Simulation summary

1. gaseous MoHF3⁻, quartet, anion of: trifluorohydridomolybdenum: r²SCAN-D4//ωB97X-D3(BJ) electronic spin-state splitting E_doublet − E_quartet 0.44 eV
2. Si, Ge-Si pair (Ge_Si–Si_i), charge +2, atom: Si with 9 Si at 2.46 to 2.78 Å and 1 Ge at 2.80 Å, part of the defect: HSE06 ΔSCF on r²SCAN geometries (remark: such values missed their lab check; one k-point can split like atoms by about 0.3 eV; the frozen core may make Si's shifts 10 to 20% too large) ΔEB(Si 2p) relative to the perfect crystal 2.14 eV